DFT results

Compound & Symmetry & Functional & Result \\
\hline
PdPt4Cu4 & I4/mmm & r²SCAN & reflectance (450 nm) 58 %; reflectance (550 nm) 63 %; reflectance (633 nm) 71 %; reflectance (650 nm) 72 % \\
orthorhombic GaAg$_2$Sr$_6$ & Fmmm & r²SCAN & interband ε2 (3 eV) 3.6; interband ε2 (5 eV) 3.2 \\
triclinic Cd$_2$HF$_{10}$P & P$\bar{1}$ & HSE & calculated least direct gap 6.33 eV; calculated band gap with spin-orbit coupling 6.32 eV \\
In14SnBi & P4/mmm & r²SCAN & permittivity at 633 nm (ε1) -39; permittivity at 633 nm (ε2) 20 \\
In3GaO6 & R-3 & r²SCAN & bulk over shear modulus 2.48; longitudinal sound speed 6.27 km/s; transverse sound speed 3.21 km/s; mean sound speed 3.60 km/s; Debye temperature 465 K; minimum lattice thermal conductivity 1.3 W/(m K) \\
KTlGeF6 & P312 & r2SCAN shifted to the HSE06 gap & refractive index at long wavelengths 1.49; electronic permittivity 2.21; refractive index at 589 nm 1.50; birefringence at long wavelengths 0.008; birefringence at 589 nm 0.008; Abbe number 48 \\
Sc12ZnIn3 & P4/mmm & r²SCAN & bulk modulus 64 GPa \\
monoclinic Cu$_2$Ca$_3$Br$_8$ & C2/m & r2SCAN+rVV10 & formation energy -1.67 eV/atom \\